Calculated properties

rev-vdW-DF2 predicts that H* on Ru(0001) with 10.1 pre-adsorbed O* per nm² (A = 1.59 nm²) (remark: this method missed its lab check on clean surfaces) has a formation energy E_f with respect to gaseous H2 of -0.32 eV.